Computed values

r²SCAN predicts that Lu3CuGeS7 (P63) has a formation energy of -1.58 eV/atom.
r²SCAN predicts that the (0001) surface of Al3CrO6 (R3) has a surface energy of 1.83 J/m2.
r²SCAN+rVV10 gives the (101) surface of Be2GeSiP4 (I-42m) a surface energy of 1.47 J/m2.
r²SCAN predicts that gold titanium nitride (Au₂Ti₆N₅) (R3̄m) has a volume of 11.3 Å³/atom.
r²SCAN gives a (101̄) slab of hafnium nitride (Hf₈N) (P2/m) a work function of 4.09 eV.
r²SCAN+rVV10 predicts that GaAgTeS (Cc) has a volume of 25.3 Å³/atom.
r²SCAN gives titanium platinum carbide (Ti₅Pt₂C₄) (R3̄m) a density of 8.69 g/cm³, an energy above competing phases of 61 meV/atom, a cohesive energy of 6.85 eV/atom and a states at Fermi level of 0.29 per eV per atom.
r²SCAN+rVV10, against HSE06's band edges predicts that Sb on Te's site in wurtzite BeTe (P63mc) has a defect's acceptor level, above the valence-band top of 0.27 eV, a defect's deepest level, from the nearer band edge of 0.27 eV, a peak energy of the acceptor's emission of 2.49 eV and a defect's classical barrier to capture of 11.26 eV.
r²SCAN+rVV10 predicts that AgPS₃ (C2/m) has a bulk modulus of 27 GPa.
r²SCAN predicts that TaO₅As (Pnma) has a formation energy of -2.22 eV/atom.
r²SCAN+rVV10 predicts that silver tantalum fluoride (Ag₃TaF₈) (C2/c) has a density of 6.86 g/cm³, an energy above competing phases of -24 meV/atom and a cohesive energy of 4.45 eV/atom.
r²SCAN+U ΔSCF, scaled to measurement predicts that strontium calcium tungsten oxide (SrCaW₂O₈) (P1̄) has an estimated energy of Ce³⁺'s lowest 4f-5d absorption of 3.67 eV.